amorphous SiO2 with 4.1 F per nm², etch step (*O)2SiF2 + HCl(g) → (*O)SiClF2 + *OH (HCl breaking the Si-O back bond), at the Si that starts bonded to F at 1.56, F at 1.58, O at 1.60 and O at 1.61 Å, whose 1.61 Å bond breaks, 1.45 nm² cell
functional: r²SCAN+rVV10
remark: one patch of a glass that a learned potential made; one site of one small amorphous model; the surface is metastable, as it has a lower form; charges from the smooth valence density
total Bader charge Q of the gas-derived atoms in the TS structure: -0.02 e
total Bader charge Q of the gas-derived atoms in the adsorbed-product structure: -0.05 e

β-Si3N4(0001) with 6.0 NH2 and 6.0 NH per nm², etch step (*N)2(*NH)Si(OCH3) + HF(g) → (*N)2SiF(OCH3)···*NH2 (HF adding across the Si-N back bond (to *NH)), 1.50 nm² cell
functional: r²SCAN+rVV10
remark: charges from the smooth valence density
total Bader charge Q of the gas-derived atoms in the TS structure: -0.30 e
total Bader charge Q of the gas-derived atoms in the adsorbed-product structure: -0.36 e

4H-SiC(0001), with one OH on each top Si atom, etch step (*C)3Si(OH) + H2O(g) → (*C)2Si(OH)2 + *CH (H2O breaking the Si-C back bond), 0.98 nm² cell
functional: r²SCAN+rVV10
remark: on the hexagonally stacked one of this polytype's two terraces; the saddle covers only a later part of the step; charges from the smooth valence density
total Bader charge Q of the gas-derived atoms in the TS structure: -0.19 e

unpassivated AlN(10-10) surface, etch step *AlCl + HCl(g) → *AlCl-Cl + H (on 1 N) (HCl splitting its H-Cl bond; once the site has reacted with 1 HCl), 0.93 nm² cell
functional: r²SCAN+rVV10
remark: the saddle covers only a later part of the step; charges from the smooth valence density
total Bader charge Q of the gas-derived atoms in the TS structure: -0.42 e